Computed values

When Ni3Al in No. 221 (L12 structure, in tension along [110], other stresses relaxed) is calculated with DFT (PBEsol), the bond distance r_Ni–Al (bond with the largest elongation, ε_tensile = 10%) is 2.740 Å.